First-principles data

| formula | space group | system | theory | shortest Ag–O separation, defect charge -4 [angstrom] | magnitude of the Ag displacement from its lattice site for defect charge -4 [angstrom] |
|---|---|---|---|---|---|
| ferroelectric LiTaO3 | R3c | Ag on Ta's site | DFT-HSE06 | 2.20 | 0.21 |